Crystal	Case	Functional	Remark	¹⁷O quadrupolar coupling constant C_Q [MHz]
InGaZnO4 in the amorphous state	O atom (bonded to 1 In and 2 Ga at 1.83 to 2.17 Å), no defects, quench #7	LAK on r2SCAN geometries	such values missed their lab check; a learned potential made the glass	4.37